Relaxed structures from a DFT study of interstitial H at the In core of the Lomer edge dislocation in InP (F-43m)

They can include metastable forms and reference structures, such as a clean host or a free molecule. Learned potentials proposed many of the starting structures, and made any amorphous part.

The defect in the dipole's cell (HIn280P280, charge +3), relaxed in r2SCAN:
561
Lattice="20.6708 -20.9767 -2.0937 20.6722 20.9767 2.0832 0 0 16.707" pbc="T T T"
In 9.653 -1.186 -0.09
In 12.394 -1.148 -0.086
In 20.683 -18.765 -0.007
P 22.845 -17.254 -0.006
P 18.72 -17.208 -0.004
In 21.258 -12.767 -0.002
In 25.395 -12.792 -0.001
In 17.211 -12.65 -0.003
In 13.135 -12.455 -0.003
P 27.558 -11.35 -0.008
P 23.345 -11.261 -0.004
P 19.279 -11.196 -0.002
P 11.025 -11.102 -0.004
P 15.234 -11.103 -0.006
In 8.943 -6.953 -0.011
In 13.107 -6.947 -0.013
In 17.202 -6.838 -0.006
In 21.216 -6.748 -0.006
In 25.368 -6.741 -0.007
In 29.586 -6.652 -0.007
In 33.799 -6.652 -0.007
P 11.022 -5.574 -0.029
P 6.93 -5.457 -0.014
P 15.109 -5.441 -0.019
P 19.135 -5.235 -0.007
P 23.247 -5.232 -0.006
P 27.421 -5.18 -0.007
P 35.964 -5.18 -0.008
P 31.692 -5.064 -0.007
In 5.58 -0.941 0.028
In 16.384 -0.858 -0.011
In 1.499 -0.791 0.001
In 20.519 -0.777 -0.006
In 24.71 -0.743 -0.005
In 28.977 -0.652 -0.006
In 34.403 -0.653 -0.008
In 38.664 -0.746 -0.009
P 7.805 0.512 0.101
P 9.11 -2.644 1.978
P 12.925 -2.626 1.975
In 13.555 2.029 2.048
P 20.215 -20.206 2.084
In 23.118 -15.778 2.085
In 18.999 -15.744 2.084
P 25.279 -14.312 2.082
P 21.107 -14.248 2.083
P 17.118 -14.081 2.085
In 19.299 -9.753 2.086
In 23.368 -9.76 2.084
In 27.554 -9.795 2.082
In 11.026 -9.711 2.085
In 15.23 -9.71 2.082
P 8.92 -8.345 2.08
P 13.128 -8.34 2.078
P 17.269 -8.25 2.085
P 25.456 -8.261 2.082
P 21.317 -8.222 2.084
P 29.623 -8.207 2.082
In 11.026 -4.246 2.086
In 7.026 -4.063 2.071
In 15.018 -4.039 2.063
In 18.927 -3.781 2.083
In 23.036 -3.75 2.083
In 27.272 -3.668 2.082
In 36.108 -3.668 2.081
In 31.69 -3.513 2.081
P 5.22 -2.332 2.128
P 16.803 -2.288 2.084
P 20.897 -2.229 2.084
P 25.058 -2.212 2.084
P 38.324 -2.213 2.081
P 29.368 -2.12 2.082
P 34.014 -2.119 2.081
In 8.51 2.066 2.068
In 4.181 2.183 2.078
In 17.86 2.19 2.071
In 22.031 2.211 2.081
In 26.114 2.246 2.082
In 37.275 2.247 2.079
In 29.922 2.755 2.081
In 33.471 2.759 2.08
P 11.032 3.223 2.076
P 6.447 3.609 2.101
P 15.597 3.613 2.091
P 19.874 3.723 2.083
P 23.999 3.766 2.083
P 27.816 4.069 2.082
P 35.577 4.073 2.08
P 31.696 4.471 2.08
In 8.951 8.023 2.086
In 13.13 8.057 2.106
In 17.337 8.186 2.093
In 21.466 8.205 2.086
In 25.512 8.321 2.082
In 29.588 8.52 2.081
P 11.029 9.611 2.087
P 15.186 9.65 2.095
P 19.383 9.718 2.089
P 23.444 9.777 2.085
P 27.487 9.87 2.079
In 25.51 14.125 2.082
In 17.347 14.236 2.087
In 21.493 14.217 2.085
P 19.467 15.742 2.085
P 23.573 15.727 2.085
In 20.694 -18.763 4.174
P 22.855 -17.255 4.172
P 18.725 -17.209 4.172
In 21.26 -12.771 4.171
In 25.396 -12.798 4.17
In 17.211 -12.651 4.173
In 13.136 -12.457 4.173
P 23.347 -11.264 4.17
P 27.555 -11.35 4.17
P 19.281 -11.199 4.172
P 11.025 -11.104 4.174
P 15.234 -11.102 4.173
In 8.929 -6.971 4.176
In 13.125 -6.965 4.173
In 17.197 -6.832 4.171
In 21.214 -6.748 4.172
In 25.367 -6.741 4.171
In 29.585 -6.651 4.17
In 33.799 -6.65 4.169
P 11.024 -5.605 4.173
P 6.945 -5.44 4.178
P 15.102 -5.426 4.169
P 19.133 -5.233 4.174
P 23.245 -5.232 4.172
P 27.42 -5.179 4.17
P 35.966 -5.178 4.169
P 31.692 -5.062 4.17
In 9.092 -1.534 4.17
In 12.963 -1.525 4.172
In 1.527 -0.781 4.178
In 5.626 -0.841 4.184
In 16.43 -0.843 4.174
In 20.518 -0.778 4.172
In 24.705 -0.741 4.171
In 28.976 -0.651 4.17
In 34.41 -0.65 4.168
In 38.682 -0.741 4.167
P 7.949 0.653 4.175
P 14.116 0.654 4.176
P 3.713 0.762 4.18
P 18.338 0.767 4.174
P 22.504 0.771 4.172
P 26.71 0.827 4.171
P 36.679 0.828 4.168
P 30.582 1.374 4.169
P 32.813 1.379 4.169
In 11.027 4.835 4.182
In 6.657 5.125 4.187
In 15.396 5.119 4.176
In 19.603 5.197 4.173
In 23.721 5.229 4.171
In 27.702 5.501 4.17
In 35.692 5.505 4.168
In 31.697 5.822 4.169
P 8.924 6.449 4.174
P 13.13 6.453 4.172
P 17.442 6.664 4.173
P 21.614 6.727 4.172
P 25.604 6.892 4.17
P 29.592 7.132 4.169
P 33.801 7.134 4.168
In 11.023 11.178 4.176
In 15.172 11.193 4.183
In 19.351 11.215 4.177
In 23.419 11.216 4.174
In 27.491 11.261 4.168
P 17.269 12.723 4.178
P 25.449 12.718 4.174
P 13.094 12.771 4.176
P 21.402 12.75 4.176
In 19.671 17.223 4.174
In 23.765 17.167 4.182
P 21.812 18.74 4.176
P 20.219 -20.21 6.26
In 23.115 -15.777 6.259
In 18.998 -15.744 6.26
P 25.278 -14.312 6.257
P 21.105 -14.247 6.26
P 17.117 -14.08 6.261
In 19.297 -9.752 6.258
In 23.368 -9.761 6.257
In 27.554 -9.796 6.258
In 11.028 -9.712 6.263
In 15.23 -9.709 6.264
P 8.924 -8.345 6.271
P 13.128 -8.338 6.27
P 25.456 -8.261 6.259
P 17.268 -8.248 6.259
P 21.317 -8.223 6.259
P 29.623 -8.208 6.258
In 11.026 -4.246 6.26
In 7.029 -4.052 6.28
In 15.025 -4.047 6.279
In 18.922 -3.777 6.264
In 23.033 -3.748 6.26
In 27.271 -3.667 6.259
In 36.115 -3.666 6.256
In 31.692 -3.512 6.258
P 5.257 -2.286 6.271
P 16.797 -2.283 6.268
P 20.893 -2.226 6.263
P 25.055 -2.211 6.26
P 38.334 -2.211 6.256
P 29.368 -2.119 6.258
P 34.018 -2.118 6.257
In 8.536 2.036 6.301
In 13.53 2.034 6.3
In 4.206 2.198 6.278
In 17.845 2.195 6.274
In 22.025 2.213 6.262
In 26.112 2.247 6.259
In 37.279 2.249 6.256
In 29.922 2.755 6.258
In 33.472 2.759 6.257
P 11.029 3.227 6.27
P 6.473 3.606 6.26
P 15.582 3.611 6.258
P 19.866 3.722 6.261
P 23.995 3.766 6.26
P 27.816 4.069 6.258
P 35.579 4.073 6.256
P 31.696 4.471 6.257
In 8.948 8.026 6.265
In 13.104 8.023 6.264
In 17.322 8.176 6.261
In 21.459 8.2 6.26
In 25.51 8.32 6.259
In 29.587 8.518 6.258
P 11.025 9.609 6.263
P 15.165 9.63 6.262
P 19.372 9.708 6.26
P 23.439 9.771 6.259
P 27.487 9.869 6.258
In 25.522 14.133 6.26
In 17.352 14.242 6.263
In 21.499 14.22 6.265
P 19.475 15.746 6.263
P 23.581 15.728 6.273
P 9.114 -2.639 6.364
P 12.934 -2.639 6.362
In 20.682 -18.766 8.349
P 22.842 -17.256 8.346
P 18.718 -17.208 8.348
In 21.257 -12.767 8.345
In 25.394 -12.793 8.341
In 17.211 -12.65 8.349
P 27.557 -11.351 8.348
P 23.345 -11.262 8.345
P 19.278 -11.195 8.347
In 21.216 -6.749 8.348
In 25.368 -6.741 8.347
In 29.586 -6.652 8.345
In 33.801 -6.652 8.343
P 19.135 -5.236 8.349
P 23.247 -5.233 8.348
P 27.421 -5.18 8.346
P 35.967 -5.18 8.343
P 31.693 -5.064 8.345
In 24.702 -0.74 8.348
In 28.975 -0.65 8.346
In 34.411 -0.65 8.345
In 38.685 -0.74 8.344
P 18.312 0.74 8.349
P 22.5 0.767 8.348
P 26.709 0.826 8.347
P 36.68 0.828 8.343
P 30.582 1.374 8.345
P 32.813 1.379 8.345
In 6.654 5.121 8.342
In 15.399 5.115 8.348
In 19.605 5.197 8.35
In 23.722 5.229 8.348
In 27.702 5.501 8.346
In 35.692 5.505 8.345
In 31.697 5.821 8.346
P 17.443 6.664 8.347
P 21.616 6.727 8.348
P 25.605 6.892 8.347
P 29.593 7.132 8.346
P 33.801 7.134 8.345
In 15.172 11.192 8.342
In 19.349 11.21 8.345
In 23.422 11.215 8.345
In 27.494 11.261 8.349
P 17.269 12.721 8.346
P 21.401 12.743 8.346
P 25.452 12.717 8.345
P 13.094 12.77 8.349
In 13.136 -12.455 8.35
P 11.026 -11.102 8.353
P 15.234 -11.103 8.352
In 8.948 -6.951 8.359
In 13.106 -6.944 8.36
In 17.201 -6.838 8.352
P 11.025 -5.567 8.38
P 6.938 -5.453 8.363
P 15.109 -5.439 8.369
In 9.666 -1.168 8.419
In 12.397 -1.168 8.42
In 1.543 -0.774 8.356
In 5.698 -0.844 8.358
In 16.358 -0.846 8.362
In 20.503 -0.771 8.351
P 7.922 0.626 8.361
P 14.137 0.625 8.358
P 3.739 0.735 8.351
In 11.027 4.834 8.359
P 8.921 6.448 8.353
P 13.132 6.451 8.353
In 11.023 11.177 8.351
In 19.685 17.229 8.35
In 23.798 17.198 8.351
P 21.829 18.749 8.351
P 20.19 -20.215 10.431
In 23.107 -15.772 10.426
In 18.994 -15.743 10.435
P 25.272 -14.302 10.433
P 21.099 -14.24 10.433
P 17.115 -14.079 10.437
In 19.3 -9.755 10.437
In 23.37 -9.762 10.435
In 27.555 -9.795 10.434
In 11.026 -9.706 10.442
In 15.228 -9.705 10.441
P 8.922 -8.341 10.446
P 13.127 -8.337 10.446
P 17.272 -8.253 10.44
P 25.457 -8.261 10.435
P 21.319 -8.224 10.437
P 29.625 -8.208 10.434
In 7.055 -4.028 10.444
In 18.926 -3.777 10.437
In 23.037 -3.748 10.435
In 27.273 -3.668 10.434
In 36.108 -3.669 10.431
In 31.691 -3.513 10.433
P 9.069 -2.585 10.446
P 5.211 -2.334 10.396
P 16.812 -2.29 10.435
P 20.901 -2.229 10.434
P 25.06 -2.212 10.434
P 38.322 -2.214 10.429
P 29.369 -2.12 10.434
P 34.014 -2.119 10.432
In 8.484 2.062 10.434
In 4.175 2.177 10.441
In 17.866 2.184 10.441
In 22.033 2.21 10.437
In 26.115 2.246 10.436
In 37.274 2.247 10.432
In 29.922 2.755 10.434
In 33.471 2.759 10.434
P 11.03 3.211 10.444
P 6.432 3.615 10.431
P 15.612 3.619 10.436
P 19.877 3.721 10.436
P 24 3.765 10.436
P 27.817 4.069 10.434
P 35.577 4.074 10.433
P 31.696 4.471 10.434
In 8.949 8.022 10.44
In 13.13 8.055 10.419
In 17.336 8.184 10.428
In 21.467 8.204 10.434
In 25.513 8.32 10.435
In 29.589 8.519 10.435
P 11.028 9.609 10.438
P 15.186 9.648 10.429
P 19.383 9.715 10.433
P 23.445 9.775 10.433
P 27.489 9.869 10.437
In 25.518 14.128 10.435
In 17.35 14.237 10.435
In 21.496 14.217 10.431
P 19.472 15.743 10.434
P 23.578 15.724 10.424
In 11.024 -4.131 10.451
In 14.994 -4.007 10.451
P 12.97 -2.575 10.46
In 13.58 2.026 10.452
P 7.82 0.502 12.42
In 11.109 4.911 12.433
In 20.625 -18.775 12.524
P 18.685 -17.2 12.525
P 22.747 -17.226 12.524
In 21.26 -12.77 12.524
In 25.4 -12.794 12.525
In 17.212 -12.651 12.526
In 13.136 -12.456 12.527
P 27.561 -11.351 12.523
P 23.348 -11.264 12.525
P 19.281 -11.198 12.526
P 11.026 -11.105 12.527
P 15.236 -11.105 12.526
In 8.948 -6.933 12.527
In 13.101 -6.926 12.527
In 17.197 -6.832 12.527
In 21.216 -6.748 12.524
In 25.368 -6.741 12.523
In 29.587 -6.652 12.522
In 33.799 -6.652 12.521
P 11.022 -5.55 12.525
P 6.93 -5.447 12.524
P 15.111 -5.433 12.528
P 19.137 -5.235 12.525
P 23.248 -5.232 12.524
P 27.421 -5.18 12.523
P 35.964 -5.18 12.52
P 31.693 -5.064 12.522
In 9.65 -1.241 12.544
In 12.398 -1.2 12.543
In 5.593 -0.936 12.484
In 16.372 -0.853 12.518
In 1.502 -0.791 12.525
In 20.516 -0.777 12.523
In 24.709 -0.743 12.523
In 28.978 -0.652 12.523
In 34.403 -0.653 12.521
In 38.665 -0.746 12.519
P 14.159 0.598 12.516
P 3.689 0.714 12.516
P 18.333 0.731 12.521
P 22.512 0.763 12.522
P 26.716 0.825 12.523
P 36.666 0.827 12.518
P 30.58 1.373 12.522
P 32.811 1.379 12.522
In 6.643 5.128 12.489
In 15.449 5.132 12.51
In 19.626 5.198 12.523
In 23.731 5.229 12.524
In 27.707 5.501 12.523
In 35.691 5.505 12.521
In 31.698 5.822 12.522
P 8.933 6.434 12.534
P 13.193 6.5 12.506
P 17.477 6.686 12.519
P 21.63 6.734 12.522
P 25.61 6.893 12.523
P 29.595 7.133 12.522
P 33.801 7.135 12.521
In 11.027 11.178 12.525
In 15.174 11.191 12.523
In 19.352 11.212 12.523
In 23.42 11.215 12.522
In 27.495 11.266 12.525
P 17.27 12.721 12.524
P 21.402 12.748 12.522
P 25.448 12.716 12.523
P 13.097 12.77 12.526
In 19.671 17.224 12.523
In 23.766 17.171 12.512
P 21.808 18.739 12.517
P 20.189 -20.214 14.618
In 23.107 -15.771 14.621
In 18.994 -15.743 14.615
P 25.275 -14.305 14.617
P 21.1 -14.24 14.616
P 17.116 -14.079 14.616
In 19.3 -9.755 14.615
In 23.37 -9.761 14.613
In 27.555 -9.794 14.612
In 11.026 -9.707 14.613
In 15.228 -9.705 14.612
P 8.921 -8.341 14.608
P 13.127 -8.338 14.607
P 17.272 -8.253 14.613
P 25.457 -8.261 14.612
P 21.319 -8.223 14.613
P 29.625 -8.208 14.611
In 11.022 -4.145 14.606
In 7.032 -4.037 14.609
In 14.999 -4.009 14.607
In 18.926 -3.775 14.611
In 23.038 -3.748 14.612
In 27.273 -3.668 14.611
In 36.105 -3.67 14.61
In 31.69 -3.514 14.611
P 9.056 -2.608 14.608
P 12.966 -2.588 14.61
P 5.207 -2.323 14.612
P 16.812 -2.287 14.609
P 20.902 -2.229 14.613
P 25.061 -2.212 14.612
P 38.318 -2.215 14.609
P 29.369 -2.12 14.612
P 34.011 -2.12 14.61
In 7.636 1.661 14.605
In 13.844 2.037 14.602
In 4.007 2.163 14.614
In 17.954 2.183 14.61
In 22.066 2.207 14.612
In 26.127 2.244 14.612
In 37.253 2.245 14.609
H 10.572 2.501 14.613
In 29.924 2.754 14.611
In 33.465 2.758 14.611
P 11.59 3.497 14.612
P 6.224 3.693 14.618
P 15.772 3.672 14.615
P 19.936 3.735 14.614
P 24.022 3.769 14.613
P 27.823 4.071 14.612
P 35.565 4.077 14.61
P 31.693 4.473 14.611
In 8.956 8.025 14.615
In 13.125 8.05 14.614
In 17.337 8.182 14.615
In 21.467 8.203 14.613
In 25.512 8.321 14.612
In 29.588 8.519 14.611
P 11.031 9.611 14.616
P 15.184 9.644 14.615
P 19.383 9.716 14.615
P 23.444 9.775 14.612
P 27.487 9.869 14.611
In 25.516 14.132 14.609
In 17.348 14.237 14.614
In 21.494 14.217 14.611
P 19.467 15.742 14.612
P 23.572 15.726 14.608
P 14.175 0.609 16.706
P 3.687 0.716 16.717
P 18.335 0.733 16.705
P 22.513 0.764 16.704
P 26.715 0.825 16.702
P 36.666 0.827 16.699
P 30.58 1.373 16.7
P 32.811 1.379 16.7
In 6.647 5.125 16.746
In 15.445 5.129 16.719
In 19.626 5.201 16.703
In 23.731 5.229 16.701
In 27.706 5.501 16.7
In 35.691 5.505 16.699
In 31.698 5.822 16.7
P 8.934 6.436 16.698
P 13.195 6.504 16.725
P 17.474 6.684 16.712
P 21.63 6.735 16.704
P 25.61 6.894 16.701
P 29.594 7.133 16.7
P 33.801 7.135 16.699
In 11.027 11.179 16.706
In 15.173 11.191 16.706
In 19.351 11.213 16.704
In 23.419 11.215 16.701
In 27.493 11.267 16.698
P 17.269 12.721 16.704
P 21.401 12.748 16.702
P 25.447 12.717 16.698
P 13.096 12.771 16.704
In 19.665 17.221 16.702
In 23.764 17.175 16.698
P 21.801 18.738 16.701
In 11.112 4.919 16.783
